Calculated properties

Formula & Case & Method & Remark & Result \\
\hline
aqueous [Ga(C10H12N2O8)]⁻ & octahedral, singlet, ligand bound by 2 amine N and 4 carboxyl O; ligand, in any protonation state: ethylenediaminetetraacetate & B3LYP-D4/C-PCM with 12 explicit outer waters & a structure keeps a stray imaginary mode & mean bond length from Ga to the ligand's carboxyl O 1.975 Å; mean bond length from Ga to the ligand's amine N 2.130 Å; number of hydrogen bonds donated to the outer waters 0.00; number of hydrogen bonds accepted from the outer waters 8 \\
[Ga(C$_2$H$_3$O$_2$)(OH)(H$_2$O)$_4$]+ in water & octahedral, singlet, ligand bound by 1 carboxyl O; ligand, in any protonation state: acetate & B3LYP-D4/C-PCM with 12 explicit outer waters & - & mean bond length from Ga to the ligand's carboxyl O 2.027 Å; mean bond length from Ga to hydroxide 1.903 Å; mean bond length from Ga to water 2.031 Å; number of hydrogen bonds donated to the outer waters 8; number of hydrogen bonds accepted from the outer waters 4 \\
aqueous [Ga(C2H3O2)(H2O)5]²⁺ & octahedral, singlet, ligand bound by 1 carboxyl O; ligand, in any protonation state: acetate & B3LYP-D4/C-PCM with 12 explicit outer waters & a structure keeps a stray imaginary mode & mean bond length from Ga to the ligand's carboxyl O 1.998 Å; mean bond length from Ga to water 2.001 Å; number of hydrogen bonds donated to the outer waters 9; number of hydrogen bonds accepted from the outer waters 2 \\